First-principles data

Formula; Space group; System; Method; Result
ordered Ta₂Ge₀.₅Si₀.₅(101) slab; P4/mcc; film 5.9 angstroms in thickness; HSE06; work function 3.92 eV
Rh₂RuScB; P4/mmm; neutral missing Ru atom (v_{Ru}), vs. pure elements, 30 atoms/cell; PBEsol; defect formation energy 0.79 eV